Calculated properties

the 180° domain wall on (21-30) in wurtzite AlN, an IDB* with a kink every 2½ cells, whose step moves those kinks, at -4% biaxial strain across the polar axis / r2SCAN+rVV10 (remark: not checked against measurements; small changes of the gap are unreliable) / calculated band gap (of a single domain, on the supercell's k-mesh) 5.3 eV / calculated band gap (with the walls, on the supercell's k-mesh) 5.4 eV / VBM position relative to the single-domain VBM -0.05 eV / conduction band minimum relative to that of a single domain -0.01 eV
lutetium-doped Al0.75Sc0.25N, hexagonal BN-like polymorph with planarity enforced, 4.17% cation-site doping, stress-free, one quasi-random Al34Sc12Lu2N48 cell / HSE06 on r2SCAN+rVV10 geometries (remark: this method missed its lab check) / calculated band gap (counting any defect levels) 3.0 eV
TiO2 in the rutile structure with Ti partially replaced by Sc and P (1 and 1, respectively, in 8 formula units), lowest arrangement found, stress-free, space group Cm / HSE06 on r2SCAN+rVV10 geometries (remark: not checked against measurements) / calculated band gap 3.6 eV
lanthanum-doped Al0.83Sc0.17N, hexagonal BN-like polymorph with planarity enforced, 4.17% cation-site doping, stress-free, one quasi-random Al38Sc8La2N48 cell / HSE06 on r2SCAN+rVV10 geometries (remark: this method missed its lab check) / calculated band gap (counting any defect levels) 3.5 eV
polar orthorhombic (Pca21) ZrO2, (001) film at -2% biaxial strain, lowest unconstrained path found for polarization reversal in 32 formula units / HSE06 on r2SCAN+rVV10 geometries / calculated band gap (at the transition state) 5.5 eV
Lu,Ta co-doped antipolar orthorhombic Pbca Hf0.5Zr0.5O2 with 6.25% Lu and 6.25% Ta on the cation sites, stress-free, one quasi-random Hf14Zr14Lu2Ta2O64 cell / r²SCAN (remark: not checked against measurements) / calculated band gap (counting any defect levels) 4.2 eV
B3-type Ga0.75Sc0.25N with B at 8.33% cation-site occupancy, stress-free, one quasi-random Ga32Sc12B4N48 cell / DFT-LDA (remark: the same calculation in HSE06 missed its lab check) / calculated band gap (counting any defect levels) 1.8 eV
monoclinic HfO2 (P21/c), 75% Zr on cation sites, with adjacent dopant planes stacked along the polar phase's c axis, stress-free, Zr24Hf8O64 cell / r²SCAN / calculated band gap (counting any defect levels) 4.2 eV
anatase polymorph of TiO2 doped substitutionally with 1 Nd (for Ti) and interstitially with 1 H per 8 formula units, lowest arrangement found, stress-free, space group P1 / HSE06 on r2SCAN+rVV10 geometries (remark: not checked against measurements; 4f levels left out) / calculated band gap 4.0 eV
boron-doped AlN, hexagonal BN-like polymorph with planarity enforced, 16.7% cation-site doping, stress-free, one quasi-random Al40B8N48 cell / HSE06 on r2SCAN+rVV10 geometries (remark: this method missed its lab check) / calculated band gap (counting any defect levels) 4.5 eV
sphalerite-type AlN with Ca and V occupying 25% and 12.5% of the cation sublattice, respectively, stress-free, one quasi-random Al30Ca12V6N48 cell / HSE06 on r2SCAN+rVV10 geometries (remark: this method missed its lab check) / calculated band gap (counting any defect levels) 1.7 eV
polar Pca2₁ phase of HfO2 with 6.25 cat.% In and 6.25 cat.% Ta, stress-free, one quasi-random Hf28In2Ta2O64 cell / HSE06 on r2SCAN+rVV10 geometries (remark: not checked against measurements) / calculated band gap (counting any defect levels) 5.4 eV
layered hexagonal (held flat) Al0.75Sc0.25N with Y on 16.7% of the cation sites, clamped to the wurtzite phase's (0001) plane at -3% biaxial strain, one quasi-random Al28Sc12Y8N48 cell / HSE06 on r2SCAN+rVV10 geometries (remark: this method missed its lab check) / calculated band gap (counting any defect levels) 2.4 eV
wurtzite AlN alloyed with Ca and V at 16.7% and 8.33% of the cation sites, respectively, stress-free, one quasi-random Al36Ca8V4N48 cell / HSE (remark: this method missed its lab check) / calculated band gap (counting any defect levels) 1.9 eV
wurtzite-structure Al0.75Sc0.25N with 33.3% of its cation sites occupied by Ga, stress-free, one quasi-random Al20Ga16Sc12N48 cell / r²SCAN (remark: the same calculation in HSE06 missed its lab check) / calculated band gap (counting any defect levels) 3.7 eV
anatase TiO2 with 2 Sc for Ti and 1 O vacancy in 24 formula units, lowest arrangement found, stress-free, space group Pmm2 / HSE06 on r2SCAN+rVV10 geometries (remark: not checked against measurements) / calculated band gap 3.8 eV
monoclinic Hf0.5Zr0.5O2 (P21/c) missing 1.56% of its O atoms, with the resulting vacancies uncompensated, clamped to the polar phase's (111) plane at -2% biaxial strain, in its own lowest orientation, one quasi-random Hf16Zr16O63 cell / HSE06 on r2SCAN+rVV10 geometries (remark: not checked against measurements; the monoclinic phase is strongly distorted) / calculated band gap (counting any defect levels) 2.4 eV
TiO2 (rutile phase, 8-f.u. supercell, 1 Ti replaced with Ge), (001) film at +2% biaxial strain, space group P-1 / HSE06 on r2SCAN+rVV10 geometries (remark: not checked against measurements) / calculated band gap 3.5 eV
superlattice of alternating (001) layers of perovskite SrTiO3 and LaAlO3, 1 and 1 cation planes in turn, stress-free, space group P4bm / r2SCAN+rVV10 (remark: not checked against measurements) / calculated band gap 2.3 eV
perovskite-structured SrSnO3, (111) film at -2% biaxial strain, space group P21/c / DFT-LDA (remark: not checked against measurements) / calculated band gap 2.5 eV
La,Ga-codoped polar orthorhombic (Pca2_1) Hf0.5Zr0.5O2 with La on 3.12% and Ga on 3.12% of the cation sites and compensating vacancies on 1.56% of the O sites, stress-free, one quasi-random Hf15Zr15LaGaO63 cell, lowest unconstrained path found for polarization reversal in 32 formula units / HSE06 on r2SCAN+rVV10 geometries (remark: the saddle is unconfirmed) / calculated band gap (at the transition state) 5.4 eV
wurtzite AlN alloyed with Ca and Si at 8.33% and 8.33% of the cation sites, respectively, (0001) film at -1% biaxial strain, one quasi-random Al40Ca4Si4N48 cell, uniform polarization reversal through the layered hexagonal structure / HSE06 on r2SCAN+rVV10 geometries / calculated band gap (at the transition state) 4.3 eV
Nb-substituted orthorhombic Pca2_1 Hf0.5Zr0.5O2 (Nb on 12.5% of cation sites) compensated by vacancies on 3.12% of cation sites, stress-free, one quasi-random Zr14Hf13Nb4O64 cell / DFT-LDA (remark: not checked against measurements) / calculated band gap (counting any defect levels) 2.9 eV
Pca2₁ ZrO2 with 6.25% Al on cation sites, compensated by vacancies on 1.56% of O sites, clamped to the polar phase's (111) plane at +2% biaxial strain, in its own lowest orientation, one quasi-random Zr30Al2O63 cell / HSE06 on r2SCAN+rVV10 geometries (remark: not checked against measurements; the best-oriented polar phase is strongly distorted) / calculated band gap (counting any defect levels) 5.1 eV